First-principles data

crystal	space group	system	theory	remark	result
SrZr2Pt2	I4/mmm	neutral Zr interstitial, 25-atom cell, from the pure elements	HSE06 hybrid DFT	doubtful: it includes the strain energy of another functional's geometry	formation energy E_f 2.68 eV
MgLaPd2	R-3m	(11-20) surface, 9.0 Å film	DFT (PBEsol)	-	surface energy 1.17 J m-2
Pt5ZnAl2	Cmmm	-	r2SCAN meta-GGA	-	DOS near EF (about ±0.4 eV) 0.197 states/eV per atom
TaPd	P4/nmm	Sc on the Ta site, 1 in 16	r2SCAN meta-GGA	-	DOS near EF (about ±0.4 eV) 0.473 states/eV per atom
La4ZnAl2	R-3m	-	r2SCAN meta-GGA	-	ΔHf -0.27 eV per atom
NiAs-type scandium monotelluride	P63/mmc	(11-20) surface, 18.2 Å film	HSE06 hybrid DFT	-	calculated bandgap 0.00 eV
L21 TaCo2Ga	-	Nb on the Ta site, 1 in 8	DFT (PBEsol)	-	DOS near EF (about ±0.4 eV) 0.540 states/eV per atom; spin polarisation near the Fermi level -5.44 %
FePd3Cu	Cmcm	(001) surface, 5.8 Å film	DFT-LDA	-	work function Φ 5.16 eV
ordered Hf0.5Zr0.5Cu3	R-3	(11-20) surface, 11.1 Å film	vdW-DF3-opt2	-	calculated bandgap 0.00 eV
YHfIr2	Immm	-	r2SCAN+SOC	-	calculated bandgap 0.00 eV
KAuH3	I4/mmm	Ca on the K site, 1 in 8	r2SCAN meta-GGA	-	lattice parameter a 5.757 Å; lattice parameter c 8.312 Å; avg. dopant–NN distance (12 neighbors) 2.706 Å; atomic volume change ΔΩ/Ω0 -3.830 %
MgAuZn2	I4/mmm	(100) surface, 8.1 Å film	HISS+SOC	-	work function Φ 4.05 eV
Y2LuAu5	Amm2	-	OFR2	-	mean atomic volume 21.2 Å^3/atom
ordered W0.25Mo0.75Ru	P-6m2	-	HSE06 hybrid DFT	doubtful: it includes the strain energy of another functional's geometry	ΔHf 0.12 eV per atom
La2GaAl2Ge	P-6m2	(11-20) surface, 8.6 Å film	r2SCAN meta-GGA	-	calculated bandgap 0.00 eV
Hf5MnRh4	P4/mmm	(110) surface, 9.0 Å film	HSE06 hybrid DFT	-	work function Φ 3.98 eV